DFT results

- D03 Fe3Ga (space group Fm-3m): DFT-r2SCAN unscreened free-electron (Drude) plasma energy 6.48 eV, position of the lowest plasmon resonance 16.26 eV, −Re(ε)/Im(ε) at a wavelength of 633 nm 0.16, absorptance averaged over the solar spectrum in the opaque limit 38 %, visible light transmission (VLT) through a 10 nm film 26 %, average imaginary part of the interband relative permittivity (800–2500 nm) 15
- CsPbDyI6 (space group P312, trigonal): r2SCAN+rVV10 number of electrons in occupied 5p states per Cs atom 6.0, normalized first moment of the occupied Cs 5p projected density of states about the VBM -7.33 eV, number of electrons in occupied 6s states per Pb atom 2.0, normalized first moment of the occupied Pb 6s projected density of states about the VBM -6.60 eV, number of electrons in occupied 6p states per Pb atom 1.6, number of electrons in occupied 5d states per Dy atom 1.8